DFT results

compound	system	method	remark	harmonic vibrational frequency [1/cm]
amorphous SiO2 with 4.1 OH per nm²	band of the Si-O stretch of OH bonded to Si (mixed with the Si-O stretch of O bonded to Ru and Si; the higher in wavenumber of 2 such; one mode per cell) at the reacting site after the step O-H* + O-Ru(EtCp)* → (O)2Ru* + EtCpH (earlier: Ru(EtCp)(dmpd) binds at O-H and loses dmpd as Hdmpd; dmpd = 2,4-dimethylpentadienyl), 1.5 nm² cell	PBEsol	such values missed their lab check in r2SCAN+rVV10; one small patch, and a learned potential made the glass; the product may have lower forms	967